Simulation summary

* a-SiO2 (4.1 OH/nm²), reaction O-[C6H12BO2]* + MoO2Cl2 → O-MoOCl2(O[C6H12BO2])* at a full inhibitor layer of pinacolborane (bound by HBpin + H* → BC6H12O2* + H2; 2.8 per nm²), 1.45 nm² cell, gas at 10 Pa: transition-state theory on ωB97M-V//r2SCAN+rVV10 (remark: not checked against measurements; an unconfirmed saddle; one patch of a glass that a learned potential made; the reference layer relaxed to a lower form; the slab has a lower form; with estimated vibrations) Arrhenius activation energy for reaction from the adsorbed state (400 °C) 1.18 eV, log10 of the rate constant from the adsorbed state in s⁻¹ at 400 °C 3.5, log10 of the back-reaction rate constant in s⁻¹ at 400 °C 7.3, log₁₀ of the forward reaction rate per surface site (s⁻¹) at 400 °C, back reaction ignored -6.0